DFT results

Compound  Symmetry  Case  Method  Result
InGa2B2As5  Cm  neutral In interstitial, 30-atom cell, from the pure elements  DFT (r2SCAN)  defect formation enthalpy ΔH_f 1.88 eV
AlNiRh2  Fm-3m  (110) surface, 4.2 Å thin film  DFT (PBEsol)  surface formation energy 2.23 J/m^2
KLaTa2O6  Fm-3m  -  r2SCAN+rVV10+SOC  DOS within ~0.4 eV of E_F 0.279 states/eV per atom
SrMgPdSi2  I-4m2  (100) surface, 8.5 Å film  r2SCAN+rVV10  surface formation energy 1.25 J/m^2
Ir4Al2InSn3  Pm  -  PET-OMat-S (machine-learned potential)  polycrystalline transverse sound velocity 2.096 km/s; Debye temperature derived from elastic moduli 263.9 K
CuPt2  -  (0001)-oriented film, thickness of about 13 Å, with substitution of the outermost Pt by Pd  HSE12s  computed VBM–CBM gap 0.00 eV
C9Ca9Se2Te  P-62m  -  MACE-MPA-0 (machine-learned potential)  polycrystalline transverse sound velocity 3.204 km/s; Debye temperature derived from elastic moduli 395.3 K
TiCo2Ge  Fm-3m  (110) surface, 4.1 Å film  DFT (PBEsol)  magnetic moment per atom 0.00 Bohr magnetons per atom